Calculated properties

[GW (G0W0@r2SCAN)] KInTe2 (I4/mcm): computed electronic band gap = 2.31 eV
[DFT (r2SCAN)] antiperovskite Ni₃CdN: K0 = 203 GPa
[r2SCAN+rVV10] In5Se6 (C2/m): ΔEf = -0.63 eV/atom
[the RPA on the bulk modulus (on r2SCAN's orbitals)] CaLaNi₂ (#38): random phase approximation (RPA) bulk modulus B = 49.6 GPa